Calculated properties

polar o-ZrO₂ co-doped on the cation sublattice with Al (3.12%) and V (3.12%), zero stress, one Zr₃₀AlVO₆₄ special quasirandom structure (SQS) | HSE06 on r2SCAN+rVV10 geometries (remark: not checked against measurements) | computed electronic band gap (counting any defect levels) 3.20 eV
polar orthorhombic Hf₀.₅Zr₀.₅O₂ (S.G. 29, Pca21), 1.56% O site vacancies, uncompensated, (001) film with εxx = εyy = 0% in the film plane, one Hf₁₆Zr₁₆O₆₃ SQS supercell, all polar units switched together via the tetragonal phase | HSE06 on r2SCAN+rVV10 geometries | computed electronic band gap (at the transition state) 2.32 eV
La+Mo co-substituted Hf₀.₅Zr₀.₅O₂ with the tetragonal P42/nmc structure (cation-site fractions: 12.5% La, 6.25% Mo), zero stress, one Hf₁₃Zr₁₃La₄Mo₂O₆₄ special quasirandom structure (SQS) | HSE06 on r2SCAN+rVV10 geometries (remark: not checked against measurements; the tetragonal cell is distorted, and is tetragonal only on average) | computed electronic band gap (counting any defect levels) 3.67 eV
polar o-HfO₂ co-doped on the cation sublattice with Al (6.25%) and Ta (6.25%), biaxially strained (0%) (001) film, single Hf₂₈Al₂Ta₂O₆₄ SQS, coherent polarization reversal by exchange of the polar and nonpolar spacer layers | HSE06 on r2SCAN+rVV10 geometries | computed electronic band gap (at the transition state) 5.46 eV
polar orthorhombic (Pca21) ZrO2 with Zn on 3.12% of the cation sites and compensating vacancies on 1.56% of the O sites, clamped to the polar phase's (111) plane at -2% biaxial strain, in its own lowest orientation, one quasi-random Zr31ZnO63 cell | HSE06 on r2SCAN+rVV10 geometries (remark: not checked against measurements) | computed electronic band gap (counting any defect levels) 5.07 eV
polar orthorhombic (Pca21) HfO2 with Ca on 3.12% of the cation sites and W on 3.12% of the cation sites, stress-free, one quasi-random Hf30CaWO64 cell | HSE06 on r2SCAN+rVV10 geometries (remark: not checked against measurements) | computed electronic band gap (counting any defect levels) 3.82 eV
antipolar orthorhombic (Pbca) ZrO2 with La on 6.25% of the cation sites and compensating vacancies on 1.56% of the O sites, clamped to the polar phase's (001) plane at +3% biaxial strain, in its own lowest orientation, one quasi-random Zr30La2O63 cell | r2SCAN+rVV10 (remark: not checked against measurements) | computed electronic band gap (counting any defect levels) 4.04 eV
zinc blende Zn0.67Mg0.33O with Ti on 4.17% of the cation sites and compensating vacancies on 4.17% of the cation sites, stress-free, one quasi-random Zn28Mg16Ti2O48 cell | HSE06 on r2SCAN+rVV10 geometries (remark: this method missed its lab check) | computed electronic band gap (counting any defect levels) 2.88 eV
Lu-substituted polar orthorhombic ZrO₂ with Lu on 6.25% of cation sites and 1.56% of the O sites vacant to compensate it, (001) film with εxx = εyy = -2% in the film plane, one Zr₃₀Lu₂O₆₃ SQS supercell, all polar units switched together via the tetragonal phase | HSE06 on r2SCAN+rVV10 geometries | computed electronic band gap (at the transition state) 5.25 eV
polar o-ZrO₂ co-doped on the cation sublattice with La (6.25%) and Nb (6.25%), (001) film, in-plane biaxial strain 0%, a single quasi-random Zr₂₈La₂Nb₂O₆₄ configuration, best (lowest) unconstrained path found for reversing P in 32 f.u. | HSE06 on r2SCAN+rVV10 geometries | computed electronic band gap (at the transition state) 4.75 eV
Hf₀.₅Zr₀.₅O₂ in the monoclinic P21/c phase with cation-site fractions of 3.12% Ga and 3.12% Sc and a compensating O-site vacancy fraction of 1.56%, zero stress, one Hf₁₅Zr₁₅GaScO₆₃ special quasirandom structure (SQS) | r²SCAN (remark: not checked against measurements) | computed electronic band gap (counting any defect levels) 4.16 eV
antipolar Pbca phase of HfO₂ with Y and Mo substituted on 6.25% and 3.12% of the cation sites, respectively, zero stress, one Hf₂₉Y₂MoO₆₄ special quasirandom structure (SQS) | LDA (remark: not checked against measurements) | computed electronic band gap (counting any defect levels) 1.93 eV
Lu-substituted polar orthorhombic HfO₂ with Lu on 6.25% of cation sites and 1.56% of the O sites vacant to compensate it, biaxially strained (-2%) (001) film, single Hf₃₀Lu₂O₆₃ SQS, coherent polarization reversal by exchange of the polar and nonpolar spacer layers | HSE06 on r2SCAN+rVV10 geometries | computed electronic band gap (at the transition state) 5.40 eV
polar orthorhombic Hf₀.₅Zr₀.₅O₂ (space group 29) with a cation-site Ce fraction of 12.5%, in-plane lattice fixed to the polar phase's (001) plane at +2% biaxial strain, most stable orientation of this phase, one Hf₁₄Zr₁₄Ce₄O₆₄ special quasirandom structure | LDA (remark: not checked against measurements) | computed electronic band gap (counting any defect levels) 2.01 eV
BaZrO₃ perovskite (2 Er_Zr + 1 O vacancy per 8 f.u.), most stable configuration found, fully relaxed cell, orthorhombic Pmm2 | DD-PBE0 on r2SCAN+rVV10 geometries (remark: not checked against measurements; 4f levels left out) | computed electronic band gap 4.40 eV
polar orthorhombic (Pca21) ZrO2 with In on 6.25% of the cation sites and compensating vacancies on 1.56% of the O sites, (001) film at -2% biaxial strain, one quasi-random Zr30In2O63 cell, lowest unconstrained path found for polarization reversal in 32 formula units | HSE06 on r2SCAN+rVV10 geometries | computed electronic band gap (at the transition state) 5.07 eV
layered hexagonal (held flat) AlN with Sr on 12.5% of the cation sites and Si on 12.5% of the cation sites, stress-free, one quasi-random Al36Sr6Si6N48 cell | r²SCAN (remark: the same calculation in HSE06 missed its lab check) | computed electronic band gap (counting any defect levels) 2.44 eV
anatase TiO2 with 1 Sc for Ti and 1 P for Ti in 16 formula units, lowest arrangement found, stress-free, space group P1 | GGA-PBEsol (remark: not checked against measurements) | computed electronic band gap 2.13 eV
wurtzite-type GaN with lutetium substituted on 33.3% of the cation sites, (0001) film, in-plane biaxial strain +1%, a single quasi-random Ga₃₂Lu₁₆N₄₈ configuration, best (lowest) unconstrained path found for reversing P in 48 f.u. | HSE06 on r2SCAN+rVV10 geometries | computed electronic band gap (at the transition state) 2.79 eV
w-AlN with 6.25% Si and 2.08% compensating vacancies on the cation sublattice, (0001) film, in-plane biaxial strain -1%, a single quasi-random Al₄₄Si₃N₄₈ configuration, best (lowest) unconstrained path found for reversing P in 48 f.u. | HSE06 on r2SCAN+rVV10 geometries | computed electronic band gap (at the transition state) 4.17 eV
ZrO₂ in the monoclinic P21/c phase with cation-site fractions of 6.25% La and 6.25% Sc and a compensating O-site vacancy fraction of 3.12%, zero stress, one Zr₂₈La₂Sc₂O₆₂ special quasirandom structure (SQS) | GGA-PBEsol (remark: not checked against measurements) | computed electronic band gap (counting any defect levels) 3.69 eV
layered hexagonal Al₀.₆₇Sc₀.₃₃N (layers constrained to be planar) co-doped with 8.33% Hf on the cation sublattice and 8.33% C on the anion sublattice, zero stress, one Al₂₈Sc₁₆Hf₄C₄N₄₄ special quasirandom structure (SQS) | r2SCAN+rVV10 (remark: the same calculation in HSE06 missed its lab check) | computed electronic band gap (counting any defect levels) 0.94 eV
antipolar Pbca phase of HfO₂ with Sc and P substituted on 3.12% and 3.12% of the cation sites, respectively, zero stress, one Hf₃₀ScPO₆₄ special quasirandom structure (SQS) | HSE06 on r2SCAN+rVV10 geometries (remark: not checked against measurements) | computed electronic band gap (counting any defect levels) 5.75 eV
Sr-Ti codoped zincblende GaN with 4.17% and 4.17% of the cations replaced, respectively, zero stress, one Ga₄₄Sr₂Ti₂N₄₈ special quasirandom structure (SQS) | GGA-PBEsol (remark: the same calculation in HSE06 missed its lab check) | computed electronic band gap (counting any defect levels) 1.09 eV
Al₀.₆₇Sc₀.₃₃N (wurtzite), Ca content 4.17% and Hf content 4.17% of cation sites, zero stress, one Al₂₈Sc₁₆Hf₂Ca₂N₄₈ special quasirandom structure (SQS) | LDA (remark: the same calculation in HSE06 missed its lab check) | computed electronic band gap (counting any defect levels) 2.90 eV
polar o-Hf₀.₅Zr₀.₅O₂ co-doped on the cation sublattice with Sc (6.25%) and P (6.25%), zero stress, one Hf₁₄Zr₁₄Sc₂P₂O₆₄ special quasirandom structure (SQS) | HSE06 (remark: not checked against measurements) | computed electronic band gap (counting any defect levels) 5.43 eV
polar orthorhombic (Pca21) Hf0.5Zr0.5O2 with Cr on 12.5% of the cation sites and compensating vacancies on 3.12% of the O sites, stress-free, one quasi-random Hf14Zr14Cr4O62 cell, uniform polarization reversal with the polar and spacer layers swapping roles | HSE06 on r2SCAN+rVV10 geometries | computed electronic band gap (at the transition state) 3.85 eV
Li/B co-doped rocksalt ZnO with 4.17% Li and 4.17% B on the cation sites, zero stress, one Zn₄₄Li₂B₂O₄₈ special quasirandom structure (SQS) | r2SCAN+rVV10 (remark: the same calculation in HSE06 missed its lab check) | computed electronic band gap (counting any defect levels) 1.70 eV
polar o-HfO₂ co-doped on the cation sublattice with Ca (6.25%) and Ta (12.5%), zero stress, one Hf₂₆Ta₄Ca₂O₆₄ special quasirandom structure (SQS) | HSE06 on r2SCAN+rVV10 geometries (remark: not checked against measurements) | computed electronic band gap (counting any defect levels) 5.02 eV
orthorhombic antipolar HfO₂ (space group No. 61, Pbca) containing magnesium on 3.12% of its cation sites and charge-balancing oxygen vacancies on 1.56% of its O sites, in-plane lattice fixed to the polar phase's (001) plane at +2% biaxial strain, most stable orientation of this phase, one Hf₃₁MgO₆₃ special quasirandom structure | HSE06 on r2SCAN+rVV10 geometries (remark: not checked against measurements) | computed electronic band gap (counting any defect levels) 5.55 eV
Ba-substituted polar orthorhombic HfO₂ with Ba on 6.25% of cation sites and 3.12% of the O sites vacant to compensate it, (001) epitaxial film, -2% biaxial strain, alloy modeled by one Hf₃₀Ba₂O₆₂ SQS | HSE06 on r2SCAN+rVV10 geometries (remark: not checked against measurements) | computed electronic band gap (counting any defect levels) 5.49 eV
rock salt AlN with Be on 12.5% of the cation sites and Sn on 12.5% of the cation sites, stress-free, one quasi-random Al36Be6Sn6N48 cell | HSE06 on r2SCAN+rVV10 geometries (remark: this method missed its lab check) | computed electronic band gap (counting any defect levels) 4.53 eV